Calculated properties

When Pt in place of one Al atom 2.3 Å below the Al-terminated θ-CuAl2(001) surface is calculated with BEEF-vdW on rescaled rev-vdW-DF2 geometries (remark: the same calculation in rev-vdW-DF2 missed its lab check on pure metals), the substitution energy of Pt for Al relative to bulk Pt and bulk Al is -1.08 eV and the segregation energy relative to the equivalent site 4.7 Å below the surface (negative if this site is favored) is -0.07 eV.
We ran r2SCAN+rVV10 on HfCp2Me2 adsorbed on W(110), with half a layer of O in threefold hollows (2×1) (coverage 0.88 per nm², intact) (remark: at best metastable, as a reacted form is lower in r2SCAN+rVV10) and found that its net Bader charge of the adsorbate is 0.24 e and its adsorbate-induced work-function shift, Δφ is -2.00 eV.
We ran ωB97X-D3(BJ) on gaseous Co(CO)(NO)(PF3)⁻ (doublet, anion of: carbonyl(nitrosyl)(trifluorophosphine)cobalt) and found that its Hirshfeld spin population on the nitrosyl ligand is 1.27 and its Hirshfeld spin population on the trifluorophosphine ligand is 0.17.
We ran RPBE ΔSCF on r2SCAN+rVV10 geometries on an F atom (bonded to Mo, and to Ru of the surface) of intact adsorbed MoF6 on bare (110) face of RuAl (coverage 1.00 per nm²) (remark: its lab check passed, but had no case like this; partly dissociated, with a bond stretched by over 18%; at best metastable, as a reacted form is lower) and found that its F 1s core-level binding energy (CLBE, Fermi-level reference, aligned to one measured peak) is 684.26 eV.
When a free-standing 0.7 nm thick (110) film of TiAl (space group P4/mmm) (indices of the four-atom cell, 5 atomic layers, both faces Al-terminated) is calculated with RPBE on rescaled r2SCAN geometries (remark: functionals differ widely on its moments), the largest local magnetic moment on any atom is 0.08 μB, the min. on-site moment μ_min (negative if antiparallel to μ_max) is 0.00 μB and the summed site magnetic moments Σm_i per 5-atom cell is 0.16 μB.
When wurtzite GaN co-doped with Ca (8.33% of cation sites) and Sn (8.33% of cation sites) (stress-free, one quasi-random Ga40Ca4Sn4N48 cell) is calculated with HSE06 (remark: not checked against measurements), the kt^2 is 3.1 %.
We ran HSE06 on r2SCAN geometries (VASP) on Sc_Ga at the (110) APB in cubic gallium antimonide (space group F-43m, No. 216) (charge 0) (remark: not checked against measurements) and found that its E_seg at the site nearest the fault plane, negative for binding is 0.531 eV and its E_seg at the most stable site near the fault, negative for binding is -0.033 eV.
When SiCl3CH3 adsorbed on Ru/Si-terminated CsCl-type RuSi(110) is calculated with rev-vdW-DF2, the ΔZPE_ads is 0.01 eV, the net Bader charge of the adsorbate is 0.00 e, the work function change upon adsorption at one adsorbate per 0.97 nm² is -0.80 eV and the ω_max of the adsorbate (harmonic) is 3034 cm⁻¹.